First-principles data

Ta3ZrC4 (C2/m), uniaxially strained by -0.8% along [100] by r²SCAN -> volume 11.5 Å³/atom
AuNi5 (P4/mmm) by vdW-DF-cx -> density of states within about 0.2 eV of the Fermi level 1.617 states/eV per atom, spin polarisation near the Fermi level -74.53 %, largest spin moment on one atom 0.616 μB
C8H8O2Te2 (P-1), (001) biaxial strain, ε = -1% by HSE06+D3 -> theoretical band gap 1.12 eV
Cu2SiSeS2 (Cc) by PET-OMAD-S (machine-learned potential) (remark: without LO-TO splitting) -> highest zone-center phonon 506 cm-1
Sc3P2Bi (P63/mmc), uniaxially strained by -4.5% along [0001] by r²SCAN -> mean transverse strain 1.647 %
Al2Co3 (R-3m) by PBEsol+DMFT -> largest lasting moment of a d shell in the paramagnet 0.522 μB, largest instantaneous moment of a d shell 1.471 μB, mass enhancement of the quasiparticles 1.893
NaHg2GaS4 (I-42m), on the lattice of AgHg2GaS4 by N12-SX -> theoretical band gap 1.99 eV
Bi3Hg4Cs (P4/mmm) by PBEsol (remark: doubtful) -> density of states within about 0.2 eV of the Fermi level 0.463 states/eV per atom